Crystal & Symmetry & System & Theory & Remark & Result & measured \\
\hline
tetragonal Al$_2$CoPt & P4/mmm & +2% equibiaxial strain in (001) & optB86b-vdW & - & electronic density of states near the Fermi level (within about 0.2 eV) 0.392 states/eV per atom; Fermi velocity averaged over the Fermi surface 5.769 10⁵ m/s; spin polarisation near the Fermi level 20.76 %; max. atomic spin moment m$_s$ 0.731 μB & - \\
hexagonal CaZn$_2$ & P6/mmm & -1% equibiaxial strain in (0001) & DFT-PBE & - & electronic density of states near the Fermi level (within about 0.2 eV) 0.678 states/eV per atom; Fermi velocity averaged over the Fermi surface 6.058 10⁵ m/s; mean biaxial stress (tension positive) -0.472 GPa & - \\
rhombohedral CHf$_2$N & R$\bar{3}$m & - & SCAN & - & electronic density of states near the Fermi level (within about 0.2 eV) 0.217 states/eV per atom; Fermi velocity averaged over the Fermi surface 9.311 10⁵ m/s & - \\
RbC8 & P6/mmm & +2% uniaxial strain along [0001] & DFT (LDA) & - & electronic density of states near the Fermi level (within about 0.2 eV) 0.237 states/eV per atom; energy difference ΔE with respect to the unstrained lattice 0.569 meV/atom; uniaxial tensile stress (negative in compression) 0.907 GPa & - \\
cubic CoMo & Pm$\bar{3}$m & in the unit cell of WMo & revTPSS & - & electronic density of states near the Fermi level (within about 0.2 eV) 1.023 states/eV per atom; spin polarisation near the Fermi level 13.94 %; max. atomic spin moment m$_s$ 1.761 μB & - \\
tetragonal MnRhTi$_2$ & P4/mmm & - & DFT-PBE & doubtful & electronic density of states near the Fermi level (within about 0.2 eV) 0.251 states/eV per atom & - \\
rhombohedral NbSSe & R3m & - & GFN1-xTB (tight binding) & - & electronic density of states near the Fermi level (within about 0.2 eV) 1.460 states/eV per atom; Fermi velocity averaged over the Fermi surface 1.210 10⁵ m/s & - \\
Pd & Fm-3m & at 4.5 GPa & DFT-PBE & - & electronic density of states near the Fermi level (within about 0.2 eV) 2.206 states/eV per atom; Fermi velocity averaged over the Fermi surface 2.848 10⁵ m/s & - \\
hexagonal BrSbW & P$\bar{6}$m2 & in the unit cell of WAsBr & DFT (LDA) & - & electronic density of states near the Fermi level (within about 0.2 eV) 0.705 states/eV per atom & - \\
PbSiGe2 & P-4m2 & +2.4% uniaxial strain along [100] & DFT-PBE & doubtful & electronic density of states near the Fermi level (within about 0.2 eV) 0.094 states/eV per atom & - \\
monoclinic Ag & C2/m & +1.2% equibiaxial strain in (001) & MS2 & - & electronic density of states near the Fermi level (within about 0.2 eV) 0.273 states/eV per atom; Fermi velocity averaged over the Fermi surface 13.95 10⁵ m/s & - \\
tetragonal Pd$_2$Si$_2$Y & I4/mmm & in the unit cell of YNi$_2$Si$_2$ & DFT (LDA) & - & electronic density of states near the Fermi level (within about 0.2 eV) 0.433 states/eV per atom & - \\
rhombohedral BiSbV$_3$ & R$\bar{3}$m & - & DFT-PBEsol & - & electronic density of states near the Fermi level (within about 0.2 eV) 1.083 states/eV per atom & - \\
rhombohedral C$_3$Si$_2$ & R3m & at 1.5 GPa & r2SCAN+rVV10 & doubtful: the cell's symmetry or starting geometry may have kept it from a lower structure & electronic density of states near the Fermi level (within about 0.2 eV) 0.172 states/eV per atom & - \\
monoclinic AlBNSb & Cm & [010] axis strained by -2.25%, remaining dimensions unchanged & LAK & - & electronic density of states near the Fermi level (within about 0.2 eV) 0.248 states/eV per atom & - \\
face-centered cubic Ru & - & - & RPBE & - & electronic density of states near the Fermi level (within about 0.2 eV) 1.136 states/eV per atom; Fermi velocity averaged over the Fermi surface 6.551 10⁵ m/s; isotropic shear modulus μ (Hill approximation) 182.6 GPa; aggregate Young's modulus Y (VRH) 452.5 GPa; C11 452.2 GPa; C12 207.0 GPa & Ru (P63/mmc): shear modulus 172.6 GPa, Young's modulus 431.49 GPa (polycrystal, 298 K) \\
Co3Fe & C2/m & +2.4% biaxial strain in the (001) plane, other dimensions held & DFT-PBEsol & - & electronic density of states near the Fermi level (within about 0.2 eV) 0.958 states/eV per atom; Fermi velocity averaged over the Fermi surface 2.972 10⁵ m/s; spin polarisation near the Fermi level -66.83 %; max. atomic spin moment m$_s$ 2.545 μB; mean biaxial stress (tension positive) 10.59 GPa & - \\
orthorhombic Ag$_2$CuNi$_3$Sn$_2$ & Pmm2 & - & DFT (LDA) & - & electronic density of states near the Fermi level (within about 0.2 eV) 0.502 states/eV per atom & - \\
tetragonal NbO$_2$SrTe & P4/mmm & - & DFT-PBE & - & electronic density of states near the Fermi level (within about 0.2 eV) 0.405 states/eV per atom & - \\
KCdWNbO6 & F-43m & - & DFT-PBE & - & electronic density of states near the Fermi level (within about 0.2 eV) 0.295 states/eV per atom & - \\
orthorhombic ordered TaGe$_{0.5}$Si$_{1.5}$ & Amm2 & - & PW91 & - & electronic density of states near the Fermi level (within about 0.2 eV) 0.280 states/eV per atom & - \\
MnP-type NiSi & Pnma & +3% equibiaxial strain in (001) & DFT-PBEsol & - & electronic density of states near the Fermi level (within about 0.2 eV) 0.257 states/eV per atom; mean biaxial stress (tension positive) 7.830 GPa & - \\
zinc-blende BiIn & - & +1% equibiaxial strain in (110) & LAK & doubtful & electronic density of states near the Fermi level (within about 0.2 eV) 0.035 states/eV per atom & - \\
InPb & Pm-3m & - & DFT-PBE & - & electronic density of states near the Fermi level (within about 0.2 eV) 0.509 states/eV per atom; Fermi velocity averaged over the Fermi surface 12.59 10⁵ m/s; C11 35.09 GPa; C12 40.16 GPa; C44 11.98 GPa & - \\
trigonal C$_3$Ta$_2$W & P$\bar{3}$m1 & - & DFT-PBEsol & - & electronic density of states near the Fermi level (within about 0.2 eV) 0.369 states/eV per atom & - \\
cubic Sn & Ia$\bar{3}$ & - & DFT (LDA) & - & electronic density of states near the Fermi level (within about 0.2 eV) 0.287 states/eV per atom & - \\
tetragonal Co$_2$NiSi$_6$ & I4/mmm & [110] axis strained by +2%, remaining dimensions unchanged & DFT-r2SCAN & - & electronic density of states near the Fermi level (within about 0.2 eV) 0.240 states/eV per atom & - \\
tetragonal AlCuN$_2$Rb & P$\bar{4}$m2 & -0.5% equibiaxial strain in (001) & DFT (LDA) & - & electronic density of states near the Fermi level (within about 0.2 eV) 0.346 states/eV per atom; spin polarisation near the Fermi level 26.08 %; max. atomic spin moment m$_s$ 0.325 μB & - \\
trigonal HfTe$_2$ & P$\bar{3}$m1 & -2% equibiaxial strain in (0001) & PBE+D3(BJ) & - & electronic density of states near the Fermi level (within about 0.2 eV) 0.318 states/eV per atom; Fermi velocity averaged over the Fermi surface 5.703 10⁵ m/s; energy difference ΔE with respect to the unstrained lattice 6.377 meV/atom; mean biaxial stress (tension positive) -1.838 GPa & - \\
orthorhombic ordered Mg$_{0.5}$Zn$_{0.5}$SnH$_3$ & Amm2 & in the unit cell of MgCuSn$_2$H$_6$ & rev-vdW-DF2 & - & electronic density of states near the Fermi level (within about 0.2 eV) 0.302 states/eV per atom & - \\
orthorhombic N$_2$VW & Imm2 & - & revPBE & - & electronic density of states near the Fermi level (within about 0.2 eV) 0.498 states/eV per atom; Fermi velocity averaged over the Fermi surface 4.030 10⁵ m/s & - \\
HfTiB2 & Pmc21 & -4.5% biaxial strain in the (001) plane, other dimensions held & LAK & - & electronic density of states near the Fermi level (within about 0.2 eV) 0.388 states/eV per atom & - \\